DFT results

- Mg$_2$Ir$_2$P (space group P4/mbm), 193Ir Mössbauer resonance: DFT (r2SCAN) quadrupole splitting ΔE$_Q$ of Ir -2.18 mm/s, electric field gradient V$_{zz}$ at Ir -13.5 ×10²¹ V/m², EFG asymmetry parameter η at the Ir site 0.55